{"formula": "Ge_2O≡Ge dangling bond near the Ge(001)/GeO2 interface", "case": "0.9 Å into the Ge from interface 1, total charge 0, reaction: Ge-H + NH3 → Ge-NH2 + H2", "xc": "r2SCAN+rVV10", "remark": "one path at one site in one model; the bonds that change differ from those named; an end point may not be fully relaxed; may include a change elsewhere in the stack; not checked against measurements", "FS energy vs. lone neutral passivated center and NH3(g) [eV]": -0.35}